## RuTaO$_4$ (ruthenium tantalum oxide) in I4$_1$md, tetragonal, bands: r2scan
r2SCAN results
frontier d-electron bandwidth W: 2.06 eV
maximum hopping amplitude t$_{max}$ of the frontier d bands: 0.299 eV
energy spread of the frontier d-orbital levels: 0.74 eV

## alpha-O$_4$Sr$_2$V, bands: r2scan
r2SCAN results
frontier d-electron bandwidth W: 2.47 eV
maximum hopping amplitude t$_{max}$ of the frontier d bands: 0.285 eV
energy spread of the frontier d-orbital levels: 0.09 eV